Calculated properties

tetragonal Sr2RuNbO6 in I4/m, No. 87 | r²SCAN | mean Bader basin volume (Sr) 15.9 Å³ | mean Bader basin volume (Ru) 11.2 Å³ | mean Bader basin volume (Nb) 8.8 Å³ | mean Bader basin volume (O) 12.3 Å³
CaMg6VO8 in P4/mmm | r2SCAN+U | electron effective mass 0.37 m_e
InSiO3 in P-31m | r²SCAN | field gradient Vzz (O) -7.53 ×10²¹ V/m² | field gradient's asymmetry (O) 0.15 | quadrupole coupling size (O) 4.66 MHz | highest NQR line (O) 1.39 MHz
Ca2YMoO6 in P21/c | r2SCAN+U | electron density of states mass 0.91 m_e | effective density of conduction states at 300 K 2.2e+19 per cm³ | distance to the next conduction band of its spin 0.01 eV | distance to the conduction bottom of the other spin 0.55 eV | hole mass 2.4 m_e | hole density of states mass 1.6 m_e